First-principles data

Crystal, Symmetry, lab value, Functional, Lattice parameter a [Å], Length of lattice vector c [Å]
triiron phosphide (Fe₃P), I4̄, "a = 9.09, c = 4.446 Å (Fe3P type)", DFT-PBEsol, 8.896, 4.313